{"formula": "In6LaY", "sg": "P4/mmm", "xc": "r2SCAN", "bulk modulus [GPa]": 58}
{"formula": "As4CoLi2O20Ti4", "sg": "P1", "xc": "r2SCAN+U", "bulk modulus [GPa]": 95}
{"formula": "N9OSi5Y3", "sg": "Pbcm", "xc": "r2SCAN", "bulk modulus [GPa]": 185}
{"formula": "Ba2S3Zn", "sg": "Pnma", "xc": "r2SCAN+rVV10", "bulk modulus [GPa]": 49}
{"formula": "GaNSc3", "sg": "Pm-3m", "xc": "r2SCAN+rVV10", "bulk modulus [GPa]": 121}
{"formula": "BaPb2As2", "sg": "R-3m", "xc": "r2SCAN+rVV10", "bulk modulus [GPa]": 37}
{"formula": "D024 HfPd3", "sg": "P63/mmc", "xc": "r2SCAN", "bulk modulus [GPa]": 196}
{"formula": "ClCu8Ge4Mg4Te15", "sg": "Cm", "xc": "PBEsol", "bulk modulus [GPa]": 46}
{"formula": "anti-rutile NTi2", "xc": "PBEsol", "bulk modulus [GPa]": 220}
{"formula": "MgO6TeTi", "sg": "P42nm", "xc": "r2SCAN+U", "bulk modulus [GPa]": 185}
{"formula": "InLa2Ni2", "sg": "Pbam", "xc": "r2SCAN", "bulk modulus [GPa]": 65}
{"formula": "Ga2MgSe4", "sg": "I-4", "xc": "r2SCAN+rVV10", "bulk modulus [GPa]": 40}